DFT results

At the HSE06@PBE level, the (001) surface of GeSiO4 (P21/c) (9.4 Å film) shows an ionization potential of 8.51 eV.
At the DFT-PBEsol level, monoclinic hafnium oxide (010) (7.7 Å thick film) shows an ionization potential of 3.72 eV.
According to PBE+D3(BJ), the (100) surface of Ag3PS4 (Pmn21) (11.3 Å film) has an ionization potential of 5.62 eV.
At the DFT (LDA) level, Ga5PAs4 (11-20) (R3m) (4.0 Å thick film) shows an ionization potential of 5.34 eV.
At the HSE06@PBE level, an atomically thin sheet of BiSbTe3 (P2/m) (number of layers: 1) shows an ionization potential of 5.36 eV.
According to DFT (LDA), cadmium germanium nitride (11-20) (R3m) (8.4 Å thick film) has an ionization potential of 5.55 eV.
According to DFT-PBE, Sn2SiGe3 (11-20) (P3m1) (4.2 Å layer with hydrogen surface passivation) has an ionization potential of 4.98 eV.
When In2O3 (Ia-3) is measured, the ionisation energy is 8.15 eV. At the DFT-PBEsol level, indium oxide (010) (Pbcn) (5.6 Å thick film) shows an ionization potential of 6.19 eV.
According to vdW-DF-cx, Zn4CdSe5 (100) (I-4m2) (8.1 Å thick film) has an ionization potential of 5.64 eV.
At the DFT (LDA) level, indium sulfide (11-20) (R-3) (9.7 Å thick film) shows an ionization potential of 6.70 eV.
At the PBEsol+D3 level, theta-alumina (001) (5.5 Å thick film) shows an ionization potential of 6.72 eV.
According to DFT-r2SCAN, an atomically thin sheet of ScGeBiTe4 (R3m) (number of layers: 1) (remark: doubtful) has an ionization potential of 6.00 eV.
At the PBE+D3(BJ) level, an atomically thin sheet of SnTiHf2S8 (P2/m) (number of layers: 1) shows an ionization potential of 6.29 eV.
At the DFT-r2SCAN level, SnMgO2 (010) (P21/m) (7.0 Å thick film) shows an ionization potential of 4.73 eV.
At the DFT-PBEsol level, Ge2Si3 (001) (C2/m) (16.1 Å layer with hydrogen surface passivation) shows an ionization potential of 4.71 eV.
At the BLYP level, the (11-20) surface of YScInN3 (P3m1) (10.1 Å film) shows an ionization potential of 3.21 eV.